First-principles data

Crystal & Space group & Case & Method & Remark & Result \\
\hline
α-cristobalite SiO2(101) with 4.9 Q³ silanols/nm² & - & N atom (in C4H12NSi; bonded to 2 C and Si; accepting an H bond from O) of the adsorbed product of the step O-H* + SiMe2(NMe2)2 → O-SiMe2(NMe2)* + HNMe2, at a coverage of 0.61/nm² & r²SCAN+rVV10 & the product may have lower forms & r(N-C) 1.47 Å; r(N-Si) 1.76 Å; H···A distance as acceptor A in O–H···A 1.59 Å; height z (z = 0 at the top heavy atom of the adsorbate-free surface) 1.7 Å \\
(101)-oriented Pt2Si surface & I4/mmm, tetragonal & outer planes as cut: Pt/Pt/Si/Pt at depths of 0.0/1.7/2.5/3.3 Å, axes: 4.0 × 4.0 × 6.0 Å & rev-vdW-DF2 & not checked against measurements & E_surf (at mid-range chemical potentials) 2.7 J/m^2; E_surf (Si-poor limit) 2.2 J/m^2; E_surf (Si-rich limit) 3.1 J/m^2 \\
amorphous Ga-Zn oxide (Ga:Zn = 5:1) & - & O atom (bonded to 3 Ga; to 4 Ga without the defect; 3.98 Å from the defect) at interstitial H (charge -1; as a hydroxyl; nearest metals Ga at 2.3 Å, Ga at 2.4 Å, Ga at 2.4 Å, Ga at 2.9 Å and Ga at 3.0 Å) & r²SCAN & such values missed their lab check; a learned potential made the glass; metals trap two of the electrons, and in HSE06 such forms are almost never as stable as charge +1 & C_Q (e²qQ/h) of ¹⁷O 6.01 MHz; EFG tensor asymmetry 0.42 \\
hydroxylated monoclinic HfO2(-111), with 2.3 terminal OH and 2.3 bridging OH per nm² & - & reaction O-H* + AlCl3 → O-AlCl2* + HCl (first ligand exchange), 1.31 nm² supercell & r²SCAN+rVV10 & other bonds change too; the saddle covers only part of the step; the saddle may be that of another motion & saddle-point distance R(H···Cl) of the bond formed in the reaction 2.08 Å; saddle-point distance R(Al···O) of the bond formed in the reaction 3.21 Å; TS bond length of the scissile O-H bond 0.97 Å; TS bond length of the scissile Al-Cl bond 2.15 Å \\
the gas-phase ligand exchange TaF5 + AlCl3 → TaClF4 + AlCl2F & - & - & collision-limit rate theory on CCSD(T)//ωB97X-D3(BJ) & not checked against measurements; no saddle was found, and the real rate may be far lower; the pair may be trapped as a complex & upper bound on log10(k∞/cm³ molecule⁻¹ s⁻¹) at 100 °C -9.8; upper bound on log10(k∞/cm³ molecule⁻¹ s⁻¹) at 200 °C -9.7; upper bound on log10(k∞/cm³ molecule⁻¹ s⁻¹) at 300 °C -9.7; upper bound on log10(k∞/cm³ molecule⁻¹ s⁻¹) at 400 °C -9.6 \\
N at the symmetric Σ3 (111)[1-10] tilt GB in body-centered cubic Mo & - & boundary loaded with 1.45 solute atoms per nm² & r²SCAN & this method missed its lab check & segregation energy at the most stable site, relative to the most stable site in bulk Mo (negative = bound) -2.46 eV \\
CH3C(C)C(C)(CH3)O(ads) → CH3C(C)C(CH3)O(ads) + C(ads) on Ru(0001) & - & - & harmonic transition-state theory on RPBE//rev-vdW-DF2 & - & log10 of the forward rate constant in s⁻¹ at 200 °C 6.0; log10 of the forward rate constant in s⁻¹ at 300 °C 7.4; log10 of the forward rate constant in s⁻¹ at 400 °C 8.3; lg(k_rev/s⁻¹) at 300 °C, site-normalised, unit coverages -0.3 \\
amorphous InGaZnO4 (cooled at 270 K/ps) & - & O atom (bonded to 1 In, 1 Ga and 1 Zn; 3.45 Å from the defect) at interstitial H (charge -1; as a hydroxyl; nearest metals In at 2.7 Å, In at 2.8 Å, Ga at 3.2 Å, In at 3.5 Å and Zn at 3.5 Å) & HSE06 on r²SCAN geometries & such values missed their lab check; a learned potential made the glass; it may ionize in a larger cell; metals trap two of the electrons, and in HSE06 such forms are almost never as stable as charge +1 & C_Q (e²qQ/h) of ¹⁷O 6.12 MHz \\
hydroxylated (-111) surface of monoclinic ZrO2, with 4.5 bridging OH groups per nm² & - & reaction Si(nPr)(OMe)3 → Si(nPr)(OMe)2* + OMe* (Si(nPr)(OMe)3 = trimethoxy(propyl)silane), supercell area 1.33 nm², p_gas = 10 Pa & transition-state theory on r²SCAN+rVV10 & this method missed its lab check on sticking probabilities; includes a rearrangement of the surface; with estimated vibrations & log10 of the pre-exponential factor for the reaction from the adsorbed state in s⁻¹ at 250 °C 12.8; log k (base 10, k in s⁻¹) for the surface reaction from the adsorbed state at 250 °C 6.5 \\
oxygen vacancy near the a-SiO2/a-InGaZnO4 interface & - & mixed Ga/In/Si coordination (1/1/1), 0.8 Å inside a-InGaZnO4 from interface 1 & r²SCAN & one site in one model; shallow levels aren't counted; a lower structure may be missing & stable charge state q for any EF in the a-InGaZnO4 gap 2 e \\
single interstitial Al atom in a-ZrSiO4 & - & charge +3, Fermi level at the gap centre, ⟨lowest-energy site⟩ averaged over the simulation cells & PBEsol on r²SCAN geometries & not checked against measurements; a learned potential made the glass & heat of solution relative to bulk Al -3.69 eV; solution energy (atomic Al reference) -7.50 eV \\
H-terminated Si(100)-(2×1), one H per dimer atom & - & etch step H(g) → H (on the site's own Si), with the surface's Ge-Si parted (the first reaction of H• near the Si-Si back bond of (*Ge)(*Si)(*SiH)SiH; Ge in place of one of the site's Si neighbours), 1.18 nm² surface cell & r²SCAN+rVV10 & this method missed its lab check on barriers; another bond may react more easily; no saddle was found; semilocal DFT tends to lower or remove radicals' barriers & forward activation energy, relative to the initial state (IS) 0.00 eV \\
normal Si-Si bond near the interface between Si(001) and SiO2 & - & within non-crystalline SiO2, 0.2 Å from interface no. 2 & TASK & one site in one model; shallow levels aren't counted & single stable charge state over the full range of EF in the Si gap 0.00 e \\
acac adsorbed on Cu(111) & - & acac: acetylacetonate & rev-vdW-DF2 & - & adsorbate net charge from Bader charge analysis -0.70 e; ΔΦ_ads at an area of 0.9 nm² per adsorbate -1.03 eV; upper end of the adsorbate's harmonic vibrational spectrum 3106 cm-1 \\
one adsorbed F atom on an Ni(111) substrate & - & - & r²SCAN+rVV10 & this method missed its lab check on barriers & surface migration energy by the hopping mechanism, easiest direction 0.212 eV \\
free pair of neutral sodium and zinc atoms & - & state: lowest found, energy reference: free atoms & scalar-relativistic MP2 & not checked against measurements & pair interaction energy at an interatomic distance of 1.6 Å 5.980 eV; pair interaction energy at an interatomic distance of 1.8 Å 3.343 eV; pair interaction energy at an interatomic distance of 2 Å 1.860 eV; pair interaction energy at an interatomic distance of 2.2 Å 1.009 eV; pair interaction energy at an interatomic distance of 2.4 Å 0.528 eV; pair interaction energy at an interatomic distance of 2.6 Å 0.264 eV \\
SiCl2⁺ + NH3 + 2e⁻ channel in electron ionization of gas-phase SiCl2(NH3) & - & - & r²SCAN-D4//ωB97X-D3(BJ) & not checked against measurements & 0 K thermochemical limit for the reaction 10.24 eV \\
BAs & F-43m, cubic & Si substituting for B at the (111) coherent twin boundary, rotation twin, charge state +1, relative to the same bulk site on the lower-energy side of the polar boundary & PBEsol on rescaled r²SCAN geometries (VASP) & not checked against measurements; uncertain by about 0.005 eV from the potential step across the fault & E_site (hexagonal stacking, 1.1 Å from the fault midplane toward the anion face) -0.056 eV; E_site at d = 1.7 Å from the fault center (cation-face side, cubic layer) -0.008 eV \\
amorphous Ta2O5 with 4.7 OH/nm² & - & reaction O-H* + HfCl4 → O-HfCl3* + HCl at a full inhibitor layer of trimethoxy(propyl)silane (bound by Si(nPr)(OMe)3 + H* → SiC5H13O2* + CH4O; 1.6 per nm²), supercell area 1.27 nm², p_gas = 10 Pa & transition-state theory on HSE06-D3(BJ)//r²SCAN+rVV10 & not checked against measurements; one patch of a glass that a learned potential made; the slab has a lower form; with estimated vibrations & activation energy for reaction out of the adsorbed state from the Arrhenius equation at 250 °C 0.77 eV; log k (base 10, k in s⁻¹) for the surface reaction from the adsorbed state at 250 °C 5.7; log10(k_rev/s⁻¹) at 250 °C 9.5; EA (Arrhenius) for volatile product desorption at 250 °C 0.37 eV; log10 of the rate coefficient for desorption of the gaseous product in s⁻¹ at 250 °C 11.9; log10 of the reactive uptake coefficient at 250 °C 0.0 \\
AlRu & Pm-3m, cubic & Co at the Al position, chemical-potential range limited by precipitation of the pure elements or by vacancies forming spontaneously, without other compounds as competing phases & optB86b-vdW on r²SCAN geometries & not checked against measurements & defect formation energy of dissolved Co, Ru-rich chemical potentials, bulk Co reference 0.74 eV; defect formation energy of dissolved Co, Al-rich chemical potentials, bulk Co reference 2.00 eV \\
an isolated pair of neutral Pd and Pt atoms & - & lowest electronic state found, relative to the separate atoms & scalar-relativistic r²SCAN & not checked against measurements & pair interaction energy at an interatomic distance of 0.9 Å 431.3 eV; pair interaction energy at an interatomic distance of 1 Å 263.5 eV \\
gas-phase reaction SiH4 + HF → SiH3F + H2 & - & - & r²SCAN-D4//PBE0-D3(BJ) & not checked against measurements; the barrier from the reactants' complex may be much higher & Δ‡H (one step, 298 K, from separated reactants) 112.6 kJ mol⁻¹ \\
Al3Cu2 & P-3m1, trigonal & antisite Cu on the Al sublattice, Wyckoff site with 1 equivalent positions per conventional cell, oriented site-symmetry symbol -3m. & RPBE + dilute-defect thermodynamics & not checked against measurements & E_f^eff (300 °C, stoichiometric) 0.14 eV; effective formation energy at 300 °C with 0.2 at.% excess Al 0.16 eV; effective formation energy at 300 °C with 0.2 at.% excess Cu 0.13 eV \\
Hf0.5Zr0.5O2:Ge,Ti (6.25 and 6.25 cat%, respectively) in the monoclinic P21/c phase & - & cell and ions relaxed to zero stress, single Hf14Zr14Ge2Ti2O64 SQS cell & r²SCAN+rVV10 & not checked against measurements & Hill bulk modulus, BH 181 GPa; Hill shear modulus, GH 85 GPa \\